DFT results

When Pt3AgCu8(001) [C2/m] (6.4 Å film) is calculated with GGA-PBEsol (remark: doubtful), the density of states N(E) averaged over approximately E_F ± 0.2 eV is 0.383 states/eV per atom. When IrGaGe2(110) [Cmcm] (7.1 Å film) is calculated with r²SCAN, the E_vac − E_F is 4.5 eV. We ran DFT-LDA on PbSn3Se4 [Pm] and found that its directional harmonic mean hole mass ⟨1/m_h*⟩⁻¹ is 0.116 m_e. We ran HSE on Cs3TaO4(100) [I-42m] (12.2 Å film) and found that its surface energy γ is 0.2 J m-2. We ran HSE on AgIn3P2Te2 [P-4m2] (remark: doubtful: differences from other cells or methods may come from unequal k-meshes, smearings or other settings) and found that its theoretical largest gap near E_F is 0.765 eV. When CsNa2F3(010) [Immm] (4.6 Å film) is calculated with DFT-LDA, the theoretical energy gap is 5.2 eV. When RuIrNi2Al4 [R-3m] is calculated with SOGGA (remark: doubtful: it includes the strain energy of another functional's geometry), the formation energy from the elements is -0.7 eV per atom. When N(O) (site 4 of 6) in Ca2LaRuO6 [Pc] (1 in 24) is calculated with HSE (remark: not the ground state), the theoretical largest gap near E_F is 1.869 eV, the theoretical E_LUMO − E_HOMO is 1.869 eV, the total spin moment m_s of the cell is 9 Bohr magnetons and the largest on-site spin moment is 1.880 Bohr magnetons. We ran r²SCAN on NiAgCu4(10-10) [P-3m1] (6.7 Å film) and found that its electron spin polarization in an energy window around E_F is -22.73 % and its largest on-site spin moment is 0.635 Bohr magnetons. When La2WMoC3(010) [Cm] (5.1 Å film) is calculated with GGA-PBEsol, the E_vac − E_F is 2.9 eV. We ran r²SCAN on Fe(Ni) in Sc4IrNi2Cu [R-3m] (12.5% Fe) and found that its a-axis lattice constant is 4.500 Å, its lattice parameter c is 22.14 Å, its mean dopant-site bond length (CN = 14) is 2.918 Å and its lattice volume change on a per-atom basis is -0.289 %. When Sb substituting for P (site 3 of 4) in In3P2As [Pm] (12.5% Sb) is calculated with GGA-PBEsol, the theoretical E_LUMO − E_HOMO is 0.000 eV.